Task: estimate the rev-vdW-DF2 result for Si adatom on Ru(10-11).
Answer: shortest bond from adsorbate Si to surface Ru 2.39 Å